Compound; Space group; System; Method; Remark; Result
cubic HfN; Fm-3m, #225; free-standing [100] NW (diameter 0.76 nm), 18 atoms per unit cell, composition Hf9N9; r2SCAN; this method missed its lab check on elements' work functions; work function 2.56 eV
O/Nb(110) with 9.8 O atoms nm⁻² adsorbed on the originally clean surface; -; periodic surface cell, 0.92 nm² in area; r²SCAN+rVV10; this method missed its lab check on level shifts; "work function 4.67 eV; modification-induced work function change, ΔΦ -0.02 eV"